Cu at the coincidence interface of Ir(111) with bcc Ta(110), solute on the most compressed Ir position, 1 solute per 0.77 nm² of interface area, 6:5 surface unit-cell matching, 19.5° relative rotation, Ta strains 0.8% and -1.3% | r2SCAN (remark: not checked against measurements; an idealized interface, with no sites tried inside the Ta) | dopant or impurity segregation energy, bulk Ir substitutional site as zero (negative if trapped) -0.20 eV
interfacial Zr in the Ir(111)/SiO2(0001) coincidence interface (crystalline SiO2, α-quartz structure, O-terminated), Γ = 1/0.83 atoms/nm², 13:4 interface supercell, twisted by 13.9°, SiO2 lattice strained -0.4% and -0.4% | PBEsol (remark: not checked against measurements; an idealized interface, with no sites tried inside the SiO2; the partner has distorted; may depend strongly on the coverage) | E_seg at the most favorable segregation site, relative to a substitutional site in bulk Ir (negative if bound) -3.73 eV